Simulation summary

formula  system  method  result
gaseous InMe2(SiMe3)⁺  doublet, cation of: dimethyl(trimethylsilyl)indium  ωB97X-D3(BJ)  E<sub>ZPE</sub> 4.984 eV
gaseous P(OMe)2⁺  singlet, cation of: dimethoxophosphorus  ωB97X-D3(BJ)  E<sub>ZPE</sub> 2.364 eV
gaseous Hf(CF3)Cl3  name: trichloro(trifluoromethyl)hafnium  ωB97X-D3(BJ)  E<sub>ZPE</sub> 0.447 eV; lowest harmonic vibrational frequency 33 cm-1; harmonic wavenumber of the highest-frequency mode 1209 cm-1
gaseous SiMe3(CH2Ph)  name: (benzyl)trimethylsilane  ωB97X-D3(BJ)  E<sub>ZPE</sub> 6.304 eV
gaseous CdBr2⁺  doublet, cation of: cadmium dibromide  ωB97X-D3(BJ)  E<sub>ZPE</sub> 0.035 eV
gaseous AlMe3(SMe2)  name: (dimethyl sulfide)trimethylaluminium  ωB97X-D3(BJ)  E<sub>ZPE</sub> 5.040 eV
gaseous HfCl3(OH)⁻  doublet, anion of: trichloro(hydroxo)hafnium  ωB97X-D3(BJ)  E<sub>ZPE</sub> 0.410 eV; lowest harmonic vibrational frequency 50 cm-1; harmonic wavenumber of the highest-frequency mode 3969 cm-1
gaseous InF3(C2H4)  name: (ethylene)trifluoroindium  ωB97X-D3(BJ)  E<sub>ZPE</sub> 1.597 eV
gaseous SiCpMe⁺  doublet, cation of: (cyclopentadienyl)(methyl)silicon  ωB97X-D3(BJ)  E<sub>ZPE</sub> 3.308 eV
gaseous InF3(py)⁺  doublet, in loosely held pieces, cation of: trifluoro(pyridine)indium  ωB97X-D3(BJ)  E<sub>ZPE</sub> 2.549 eV
gaseous GaCl(OEt)⁻  singlet, anion of: chloro(ethoxo)gallium  ωB97X-D3(BJ)  E<sub>ZPE</sub> 1.917 eV
gaseous GaMe2(NiPr2)  name: (diisopropylamido)dimethylgallium  ωB97X-D3(BJ)  E<sub>ZPE</sub> 7.307 eV
gaseous ScH2⁻  singlet, anion of: scandium dihydride  ωB97X-D3(BJ)  E<sub>ZPE</sub> 0.184 eV
gaseous Ru(OMe)⁺  quintet, cation of: methoxoruthenium  ωB97X-D3(BJ)  E<sub>ZPE</sub> 1.102 eV; harmonic wavenumber of the highest-frequency mode 3173 cm-1
gaseous In(SiH3)2  name: bis(silyl)indium  ωB97X-D3(BJ)  E<sub>ZPE</sub> 1.316 eV
gaseous NO⁻  triplet, anion of: nitric oxide  ωB97X-D3(BJ)  E<sub>ZPE</sub> 0.092 eV; ω<sub>e</sub> 1484 cm-1